Calculated properties

r2SCAN on r2SCAN+rVV10 geometries predicts that a free-standing (-101) film of 8 cation layers cut from monoclinic (P21/c) ZrO2 (with 1 NH3 taken up on each face per 35 Å² cell) (remark: not checked against measurements) has a surface energy σ (mean of both faces, relative to the crystal and free NH3 at 0 K) of 0.93 J/m2, an E$_{form}$ from bulk monoclinic P21/c and free molecular NH$_3$ at 0 K of 257.1 meV per cation and an average adsorption energy E$_{ads}$ per NH$_3$ molecule, referenced to the clean slab (negative if favourable) of -1.179 eV.
r2SCAN on r2SCAN+rVV10 geometries gives a free-standing wurtzite (P6_3mc) ZnO(0001) slab with 6 cation layers (2×2 cell, with 2 × (Cl⁻ added on the positive face and H⁺ added on the negative face) per 36 Å² cell) (remark: not checked against measurements) a surface energy σ (mean of both faces, relative to the crystal and free HCl at 0 K) of 0.15 J/m2 and an energy relative to bulk wurtzite (P63mc) and isolated HCl at 0 K of 27.7 meV per cation.
r2SCAN+rVV10//rev-vdW-DF2 predicts that the (110) facet of scandium monosilicide (ScSi) [No. 63] (outer planes as cut: Sc/Sc/Si/Si at depths of 0.0/1.0/2.1/2.7 Å, axes: 4.0 × 9.9 × 3.7 Å) (remark: not checked against measurements) has a surface energy σ (at mid-range chemical potentials) of 2.49 J/m2.
r2SCAN on r2SCAN+rVV10 geometries predicts that a free-standing HfO$_2$ slab (parent phase: tetragonal P42/nmc, orientation: (101), cation layers: 10) (indexed on a 3.6 × 3.6 × 5.2 Å cell, bare) (remark: not checked against measurements) has a surface energy σ (mean of both faces) of 1.31 J/m2, a total energy relative to the bulk m-phase (P21/c) of 330.9 meV per cation, a bulk energy of the parent phase with respect to monoclinic P21/c bulk of 147.5 meV per cation and a magnitude of the vacuum-level step across the film of 0.00 eV.
PBEsol on r2SCAN+rVV10 geometries predicts that a free-standing (011) film of 8 cation layers cut from polar orthorhombic (Pca21) Hf0.5Zr0.5O2 (polar axis c, Hf and Zr in alternate planes, with 1 × (O replaced by N on the positive face and H⁺ added on the negative face) per 37 Å² cell) (remark: not checked against measurements) has a surface energy σ (mean of both faces, relative to the crystal and free NH3 and H2O at 0 K) of 1.73 J/m2, a formation energy relative to bulk monoclinic P21/c and gas-phase NH$_3$ and H$_2$O at 0 K of 561.3 meV per cation and a bulk energy of the parent phase with respect to monoclinic P21/c bulk of 55.2 meV per cation.
LDA on r2SCAN+rVV10 geometries gives an isolated slab of 6 cation layers cleaved from bulk brookite TiO$_2$ parallel to (001) (indexed on a 9.2 × 5.4 × 5.1 Å cell, with 1 NH3 taken up on each face per 50 Å² cell) (remark: not checked against measurements) a surface energy σ (mean of both faces, relative to the crystal and free NH3 at 0 K) of 0.85 J/m2 and an average adsorption energy E$_{ads}$ per NH$_3$ molecule, referenced to the clean slab (negative if favourable) of -1.488 eV.